Computed values

Formula; Space group; System; Theory; Remark; Result
copper adatom on the aluminum/copper-terminated (100) face of CuAl (C2/m); -; ideal cut, lowest-energy termination, cell with β = 125°; RPBE; "not checked against measurements; a lower form of the defect may exist; this ideal face wouldn't be stable in equilibrium"; effective formation energy (stoichiometric bulk reference, 300 °C) 0.68 eV
Mo vacancy on Mo/Si-terminated A15 Mo3Si(100); -; ideal cut, lowest-energy termination; RPBE; not checked against measurements; effective formation energy (stoichiometric bulk reference, 300 °C) 0.77 eV
lutetium monosilicide; Cmcm; Si_Lu-V_Lu pair; RPBE; "the same calculation in r2SCAN missed its lab check on diffusion in compounds; its lowest form is 2 × Lu vacancy plus Si interstitial"; effective defect formation energy in the stoichiometric compound at 300 °C 4.17 eV
Al₃Pd₂; P3̄m1; Pd–Al vacancy pair; RPBE; the same calculation in r2SCAN missed its lab check on diffusion in compounds; effective defect formation energy in the stoichiometric compound at 300 °C 2.44 eV
hafnium monosilicide; Pnma; V_{Hf} defect; RPBE; the same calculation in r2SCAN missed its lab check on diffusion in compounds; effective defect formation energy in the stoichiometric compound at 300 °C 2.00 eV
Si adatom on Ru/Si-terminated Pnma Ru2Si(100); -; ideal cut, lowest-energy termination; RPBE; "not checked against measurements; this ideal face wouldn't be stable in equilibrium"; effective formation energy (stoichiometric bulk reference, 300 °C) -0.33 eV
Ti adatom on Al-terminated Cmmm Al2Ti(110); -; ideal cut, lowest-energy termination, with the a axis shorter than b; PBEsol; "not checked against measurements; its lowest form is Ti on Al's site plus Al adatom; uses lower magnetic states in which it wasn't relaxed; this ideal face wouldn't be stable in equilibrium"; effective formation energy (stoichiometric bulk reference, 300 °C) 0.76 eV
AlHf; Cmcm; Hf_Al-V_Al pair; PBEsol; the same calculation in r2SCAN missed its lab check on diffusion in compounds; effective defect formation energy in the stoichiometric compound at 300 °C 3.11 eV
cobalt monosilicide; P2₁3; V_{Si} defect; PBEsol; the same calculation in r2SCAN missed its lab check on diffusion in compounds; effective defect formation energy in the stoichiometric compound at 300 °C 1.92 eV
Mo adatom on Al-terminated A15 Mo3Al(210); -; ideal cut, lowest-energy termination; PBEsol; "not checked against measurements; this ideal face wouldn't be stable in equilibrium"; effective formation energy (stoichiometric bulk reference, 300 °C) 0.43 eV
AlSc; Pm3̄m; Sc–Al vacancy pair; PBEsol; the same calculation in r2SCAN missed its lab check on diffusion in compounds; effective defect formation energy in the stoichiometric compound at 300 °C 1.91 eV
Si adatom on MnP-structured RhSi(010) with mixed Rh–Si termination; -; ideal cut; RPBE; not checked against measurements; effective formation energy (stoichiometric bulk reference, 300 °C) 0.34 eV